Formula & Space group & Case & Method & Remark & Result \\
\hline
amorphous In-Ga-Zn-O (In:Ga:Zn = 2:1:1) & - & O atom (bonded to 2 In and 1 Ga at 1.84 to 2.16 Å), defect-free quenched configuration #2 & HSE06 on r2SCAN geometries & such values missed their lab check; a learned potential made the glass & ¹⁷O C_Q 5.37 MHz \\
SiH2CH3 adsorbed on Si-terminated hexagonal MoSi2(10-11) & - & - & rev-vdW-DF2 & some starts fell apart, so it may be short-lived & shortest bond from adsorbate Si to surface Si 2.33 angstrom; minimum adsorbate–surface Si–Mo distance 2.81 angstrom; minimum adsorbate–surface H–Mo distance 1.86 angstrom; carbon–hydrogen bond length in the adsorbate 1.10 angstrom; carbon–silicon bond length in the adsorbate 1.88 angstrom; largest Si-H bond length inside the adsorbate 1.61 angstrom \\
wurtzite AlN with Zn on 25% of the cation sites and Ta on 12.5% of the cation sites & - & stress-free, one quasi-random Al30Zn12Ta6N48 cell & r2SCAN+rVV10 & this method missed its lab check & k_t² 8.9 % \\
free pair of neutral helium and indium atoms & - & zero of energy at infinitely separated atoms, lowest electronic state obtained & scalar-relativistic Hartree-Fock & not checked against measurements & interaction energy ΔE_int at 2.2 Å 0.465 eV; interaction energy ΔE_int at 2.4 Å 0.270 eV; interaction energy ΔE_int at 2.6 Å 0.155 eV; interaction energy ΔE_int at 2.8 Å 0.088 eV \\
Ru(PhEt)(chd) adsorbed on Ru(10-15) & - & PhEt: ethylbenzene, chd: 1,3-cyclohexadiene & detailed balance with unit sticking on RPBE//rev-vdW-DF2 & the same calculation in rev-vdW-DF2 missed its lab check on binding energies; a bond is so stretched that an adsorbate may be little more than its pieces; some starts fell apart, so it may be short-lived & log10 of the desorption rate constant in s⁻¹ at 200 °C -7.4; log10 of the desorption rate constant in s⁻¹ at 300 °C -2.8; log10 of the desorption rate constant in s⁻¹ at 400 °C 0.4 \\
reaction Ni(tmeda)Cl2* + SiH3* → Ni(tmeda)Cl* + SiH3Cl* on Ni-terminated δ-Ni2Si(100) (axes b < a < c) & - & tmeda: tetramethylethylenediamine & harmonic transition-state theory on optB88-vdW//rev-vdW-DF2 & the same calculation in rev-vdW-DF2 missed its lab check on barriers & base-10 logarithm of the per-site forward rate constant in s⁻¹ at 200 °C and unit coverages 1.4; base-10 logarithm of the per-site forward rate constant in s⁻¹ at 300 °C and unit coverages 3.6; base-10 logarithm of the per-site forward rate constant in s⁻¹ at 400 °C and unit coverages 5.1; log10 of the reverse rate constant in s⁻¹ at 300 °C, per site at unit coverages -3.5 \\
B-niobium pentoxide & - & Ca-for-Nb substitution & r2SCAN meta-GGA & - & QTAIM charge of the Ca atom with the defect in the -1 charge state 1.60 e; QTAIM charge of the Ca atom with the defect in the -3 charge state 1.60 e \\
YCoGe2 & Cmcm & geometry optimized at the r²SCAN level, axis convention c < a < b & r2SCAN + spin-orbit coupling + Boltzmann transport with a constant relaxation time & the same calculation in r2SCAN missed its lab check on Hall coefficients for a constant mean free path; so anisotropic that a polycrystal's value can lie far from the mean & ordinary RH at 295 K (H ∥ a, low-field limit, negative if electron-like) 2.79 ×10⁻¹⁰ m³/C; low-field ordinary Hall constant at 295 K for a field applied along the b direction (positive if hole-like) 0.607 ×10⁻¹⁰ m³/C; low-field ordinary RH (295 K, H ∥ c) 1.32 ×10⁻¹⁰ m³/C; directionally averaged low-field Hall coefficient R0 at T = 295 K 1.57 ×10⁻¹⁰ m³/C \\
the gas-phase reaction MgCl(OMe) → MgCl + OMe & - & - & a collision-limit estimate on PBE0-D3(BJ) & not checked against measurements & upper-bound log10 k(p→∞) at 200 °C, with k in s⁻¹ -21.9; upper-bound log10 k(p→∞) at 300 °C, with k in s⁻¹ -14.9; upper-bound log10 k(p→∞) at 400 °C, with k in s⁻¹ -10.0 \\
OH⁻-induced splitting of Ge(SiH3)2F-SiH3 (SiGe model cluster) at its Ge–Si bond under aqueous conditions & - & explicit solvation by 3 further H2O, 1 mol dm⁻³ etchant, by an associative mechanism & PBE0-D3(BJ)/SMD//B3LYP-D4 & this method missed its lab check & Gibbs energy ΔG of the post-reactive complex relative to the reactants at infinite separation (25 °C) 1.7 kJ mol⁻¹ \\
one Mg atom on free-standing graphene with a six-atom hole (one ring) whose 6 rim atoms each carry one H & - & where it lands & r2SCAN+rVV10 & this method missed its lab check & distance from the sheet's mid-plane 2.86 angstrom \\
clean Co(0001) & - & C atom (in C2H5; bonded to 2 H and C, and to 3 Co of the surface) of reacted EtI (split into C2H5 (on Co) and I (on Co)), coverage 1.19 × 10¹⁴ cm⁻² & r2SCAN ΔSCF on r2SCAN+rVV10 geometries & not checked against measurements; other products may be lower & core-level C 1s binding-energy shift (relative to C bonded to 2 H, C and I in gaseous EtI, after adding the adsorbate-free surface's work function) -2.52 eV; initial-state part of the C 1s shift (relative to C bonded to 2 H, C and I in gaseous EtI, after adding the adsorbate-free surface's work function) 0.47 eV; final-state (screening) part of the C 1s shift (relative to C bonded to 2 H, C and I in gaseous EtI, after adding the adsorbate-free surface's work function) -2.99 eV \\
ionization of [SnF3(OH)(H2O)2] in water to its conjugate base [SnF3(OH)2(H2O)]⁻ and H⁺ & - & - & LC-ωPBE-D3(BJ)/SMD//B3LYP-D4 with no outer waters and a literature proton hydration energy & the same calculation in ωB97M-V/SMD missed its lab check; the method's mean absolute error on like measurements is 4.1 log units & acid dissociation exponent at 25 °C 1.6 \\
the gas-phase dissociation TiMeCl3 → TiMeCl2 + Cl & - & - & r2SCAN-D4//ωB97X-D3(BJ) & not checked against measurements & BDE at 0 K 4.48 eV \\
1T-ZrS2 monolayer, free-standing, with one top-side S point vacancy and one Zn atom & - & - & r2SCAN+rVV10 & not checked against measurements; assumes that the spin changes freely & permeation barrier through the sheet from the upper side, relative to the adsorption site where the atom lands 1.64 eV; activation energy for passing through the sheet from below, starting from the landing site 0.53 eV \\
the aqueous cleavage of the Si-N bond of Si(NHSiH3)2F-NHSiH3 (a cluster model of silicon nitride) by water & - & 3 further explicit waters, in pure water, an alternative to the lowest path found, associative path & ωB97M-V/C-PCM//B3LYP-D4 & this method missed its lab check; ωB97M-V's Si-N barriers are far below those from measured etch rates & activation free energy at 25 °C (largest rise from the reactants or any earlier minimum) 83.6 kJ mol⁻¹ \\